Computed values

- MgZn3O4 (space group Pmn21): r²SCAN hole polaron binding energy (Fröhlich model) 220 meV, electron Fröhlich polaron binding energy 70 meV
- tetragonal barium molybdate(VI): r²SCAN hole polaron binding energy (Fröhlich model) 310 meV, electron Fröhlich polaron binding energy 259 meV
- Ca3MoO6 (space group R-3, #148): r²SCAN hole polaron binding energy (Fröhlich model) 516 meV, electron Fröhlich polaron binding energy 292 meV
- Ge4Se3S (space group P-1, #2): r²SCAN hole polaron binding energy (Fröhlich model) 20 meV, electron Fröhlich polaron binding energy 12 meV
- YSc3O6 (space group P2_1/m, #11): r²SCAN hole polaron binding energy (Fröhlich model) 226 meV, electron Fröhlich polaron binding energy 185 meV
- Zr3GeO8 (space group I-42m, #121): r²SCAN hole polaron binding energy (Fröhlich model) 255 meV, electron Fröhlich polaron binding energy 206 meV